Calculated properties

Calculations on orthorhombic NaBBr4 [Cmcm] with DD-r2SCANH with spin-orbit coupling yield an excess of the smallest direct bandgap over the fundamental bandgap at the DD-r2SCANH level of 0.10 eV.